[DD-PBE0 on HSE06 geometries] A-La₂O₃, complex of a missing O atom and a Si-for-La substitution, charge +2, spin 1/2, on the O site with 6 La at a mean 2.73 Å, about Cs symmetry, nucleus: La with 7 O at 2.38 to 2.75 Å, 6.13 Å from the atom with the most spin (remark: the isotropic part lacks core polarization): ¹³⁹La isotropic hyperfine coupling constant = 12.9 MHz, axial component T of the ¹³⁹La A-tensor (A∥ = a_iso + 2T) = 0.24 MHz